According to r2SCAN meta-GGA, monoclinic intermetallic La₄RuCu [C2/c, monoclinic] has a C_abs/V of a small sphere in water (400–700 nm) of 17 μm²/μm³ and a C_abs/V of a small sphere in water (700–1350 nm) of 4.4 μm²/μm³.

At the r2SCAN meta-GGA level, monoclinic sodium bismuth indium oxide (Na₄BiInO₆) [C2, monoclinic] shows a mean Na Bader volume of 8.0 Å3, a mean Bi Bader volume of 12.8 Å3, a mean In Bader volume of 12.1 Å3 and a mean O Bader volume of 15.8 Å3.

At the r2SCAN meta-GGA level, Ba2FeRhO6 [Fm-3m] shows an average on-site plus induced spin moment μ_s per Fe of 6.98 μ_B.

According to r2SCAN meta-GGA, orthorhombic lanthanum aluminum silicide (LaAlSi₂) [Pnma, orthorhombic] has a La 5d PDOS per atom integrated over occupied states of 2.3, a barycentre of the filled part of the La 5d band referenced to the Fermi energy of -2.79 eV, a La 4f PDOS per atom integrated over occupied states of 0.2, a barycentre of the filled part of the La 4f band referenced to the Fermi energy of -1.47 eV, an Al 3p PDOS per atom integrated over occupied states of 1.9 and a barycentre of the filled part of the Al 3p band referenced to the Fermi energy of -4.79 eV.

At the r2SCAN meta-GGA level, hexagonal intermetallic Tc₃Pt [P6₃/mmc, hexagonal] shows an electronic density of states at the Fermi level N(E_F) of 0.34 per eV per atom.

At the r²SCAN+rVV10 shifted to the HSE06 gap level, orthorhombic SrSb₂Te₄ [Cmcm, orthorhombic] shows an index of refraction along a at a wavelength of 589 nm of 4.24, a RI at 589 nm (along b) of 4.40 and a RI at 589 nm (along c) of 6.37.

At the r2SCAN meta-GGA level, HfSi2 [Fddd] shows an imaginary part of the dielectric constant due to interband transitions at 3 eV of 19 and an imaginary part of the dielectric constant due to interband transitions at 5 eV of 15.

At the r²SCAN+rVV10 level, orthorhombic CsLi₂(NH₂)₃ [Cmcm, orthorhombic] shows a density of 2.55 g/cm3.

According to r²SCAN+rVV10, orthorhombic scandium bismuth antimonide (Sc₃Bi₂Sb) [Immm, orthorhombic] has an average Bader charge of Sc of 1.56 e, an average Bader charge of Bi of -1.52 e and an average Bader charge of Sb of -1.64 e.

According to r²SCAN+U, RbLiUBr6 [P-31c] has a saturation magnetisation μ_0M_s of 0.068 T.

At the r2SCAN meta-GGA level, hexagonal scandium nickel arsenide (ScNiAs) [P6₃mc, hexagonal] shows a magnitude of the Ni quadrupole coupling constant of 3.87 MHz, a highest Ni NQR frequency of 1.93 MHz, an EFG V_zz (As) of 5.28 ×10²¹ V/m², a η of the EFG at As of 0.00, a magnitude of the As quadrupole coupling constant of 39.7 MHz and a highest As NQR frequency of 19.9 MHz.

According to r²SCAN+U+rVV10, Fe2RhCl8 [Cm] has an average volume per atom of 24.8 Å^3/atom.

According to r²SCAN+U, orthorhombic barium cobaltite [Cmcm, orthorhombic] has a Ba 5p PDOS per atom integrated over occupied states of 5.9, a band center ε_5p − E_VBM of occupied Ba states of -11.12 eV, a Co 3d PDOS per atom integrated over occupied states of 6.9, a band center ε_3d − E_VBM of occupied Co states of -4.25 eV, an O 2p PDOS per atom integrated over occupied states of 5.1 and a band center ε_2p − E_VBM of occupied O states of -2.53 eV.

According to r²SCAN shifted to the HSE06 gap, orthorhombic silver lead zirconium fluoride (Ag₂PbZrF₈) [Pmmm, orthorhombic] has a RI (long-wavelength limit) of 1.69, an ion-clamped dielectric constant of 2.85, a RI at 589 nm of 1.71, a double refraction at long wavelengths of 0.009, a 589 nm birefringence of 0.011 and an Abbe coefficient of 46.

At the r2SCAN meta-GGA level, tetragonal intermetallic Li₂AgSn₂ [I4₁/amd, tetragonal] shows an average volume per atom of 21.0 Å^3/atom.

According to r2SCAN meta-GGA, tetragonal ruthenium aluminum boride (Ru₄Al₃B₂) [P4/mmm, tetragonal] has a plasma frequency ω_p of 3.31 eV, an RMS Fermi velocity of 4.50 ×10⁵ m/s, a figure of merit ρ_0λ of 22.2 ×10⁻¹⁶ Ω m², a minimum unscreened plasma frequency of 2.79 eV, a maximum plasma energy ħω_p of 4.15 eV and a resistivity–mean free path product along the best axis of 13.9 ×10⁻¹⁶ Ω m².